orthorhombic InB$_{4}$N$_{5}$ [Imm2] | GGA-PBEsol | electron band mass: 0.49 mₑ
CdRbSbBr5Cl [P1] | optB88-vdW (remark: doubtful) | electron band mass: 1.10 mₑ
tetragonal Fr$_{2}$RbBiH$_{5}$F [I4mm] | r²SCAN | electron band mass: 0.48 mₑ
AlVO4 [Fd-3m] | r2SCAN+D3(BJ)-ATM | electron band mass: 2.85 mₑ
rhombohedral Pb$_{2}$SeBr$_{2}$ [R-3m] | r2SCAN+rVV10 | electron band mass: 0.28 mₑ
triclinic LuBr$_{2}$Cl [P1] | rVV10 (remark: doubtful) | electron band mass: 1.37 mₑ
trigonal YGa$_{4}$AlN$_{6}$ [P3m1] | r²SCAN | electron band mass: 0.23 mₑ
orthorhombic RhGaS [Pmn2$_{1}$] | GAM | electron band mass: 0.77 mₑ
orthorhombic ordered Ga$_{0.8}$Al$_{0.2}$P$_{0.8}$Sb$_{0.2}$ [Imm2] | GGA-PBEsol (remark: doubtful) | electron band mass: 0.31 mₑ
tetragonal ordered AlP$_{0.25}$As$_{0.5}$Sb$_{0.25}$ [I-42m] | GGA-PBEsol | electron band mass: 0.23 mₑ
HgZn2SSe2 [Imm2] | GGA-PBEsol | electron band mass: 0.05 mₑ
tetragonal K$_{2}$ZnGeO$_{4}$ [I-4] | GGA-PBEsol | electron band mass: 0.39 mₑ